Simulation summary

[r2SCAN+rVV10] Na5TeCl3 in Cm: mass per unit volume = 2.38 g/cm³, E_coh = 3.01 eV per atom
[r2SCAN] NaAlGe2O6 clinopyroxene: mass per unit volume = 4.37 g/cm³, E_hull (compound itself excluded from the hull) = -5 meV atom⁻¹, E_coh = 5.20 eV per atom
[r2SCAN+rVV10] BaBeS2 in C2/c, monoclinic: mass per unit volume = 3.93 g/cm³, E_hull (compound itself excluded from the hull) = 40 meV atom⁻¹, E_coh = 4.87 eV per atom
[r2SCAN] MgRhF5 in C2/c, monoclinic: mass per unit volume = 4.33 g/cm³, E_coh = 4.23 eV per atom